Calculated properties

Crystal, System, Functional, Remark, Energy to move that O into the electrode [eV]
a shorted capacitor of polar (Pca21) Hf0.5Zr0.5O2 (001) between Ru(0001) electrodes, "8 cation planes thick, ordered alloy, hcp Ru strained to fit the film, abrupt single-domain model, polarization counted from cubic fluorite, polarized from bottom to top, with one O moved from the film's outermost layer into the electrode at the top interface, one per 79 Å², neutral cell", PBEsol with a finer k-mesh on r2SCAN+rVV10 geometries, the same calculation in r2SCAN+rVV10 missed its lab check; the electrode is strained by up to 5.9%, 3.37
short-circuited WSi2(001)/ZrO2(001)/WSi2(001) capacitor with a ferroelectric Pca2_1 film and Si-terminated electrodes, "8 cation planes thick, tetragonal WSi2 strained to fit the film, abrupt single-domain model, polarization counted from cubic fluorite, polarized from bottom to top, with one O moved from the film's outermost layer into the electrode at the top interface, one per 53 Å², neutral cell", PBEsol on r2SCAN+rVV10 geometries, the same calculation in r2SCAN+rVV10 missed its lab check, 3.67
short-circuited TiC(111)/Hf0.5Zr0.5O2(001)/TiC(111) capacitor with a polar Pca2_1 film and Ti-terminated electrodes, "8 cation planes thick, ordered alloy, rock-salt TiC strained to fit the film, abrupt single-domain model, polarization counted from cubic fluorite, polarized from bottom to top, with one O moved from the film's outermost layer into the electrode at the top interface, one per 79 Å², neutral cell", RPBE on r2SCAN+rVV10 geometries, the same calculation in r2SCAN+rVV10 missed its lab check; an electrode reconstructed; the defect may be spread over several sites; the film became distorted at an interface, 0.17
a shorted capacitor of polar (Pca21) Hf0.5Zr0.5O2 (001) between Pd(110) electrodes, "8 cation planes thick, ordered alloy, fcc Pd strained to fit the film, abrupt single-domain model, polarization counted from cubic fluorite, polarized from bottom to top, with one O moved from the film's outermost layer into the electrode at the bottom interface, one per 79 Å², neutral cell", RPBE on r2SCAN+rVV10 geometries, the same calculation in r2SCAN+rVV10 missed its lab check; an electrode reconstructed; the defect may be spread over several sites; includes a slide or shear of the stack, 2.15
"Rh/o-HfO2/Rh stack in short circuit ((001)-oriented Pca2_1 film, (110)-oriented metal)", "8 cation planes thick, fcc Rh strained to fit the film, abrupt single-domain model, polarization counted from cubic fluorite, polarized from bottom to top, with one O moved from the film's outermost layer into the electrode at the bottom interface, one per 79 Å², neutral cell", r2SCAN+rVV10, this method missed its lab check, 3.11